Calculated properties

Crystal & Symmetry & System & Theory & Remark & Distance from Ru to Si (the 4 nearest Si) [Å] & Stretching force constant between Ru and Si (the 4 nearest Si) [eV/Å²] \\
\hline
diamond cubic silicon & Fd-3m & substitutional Ru impurity (Ru_{Si}), charge-neutral & DFT (PBEsol) & from a small supercell, whose images affect the defect strongly & 2.30 & 10.3 \\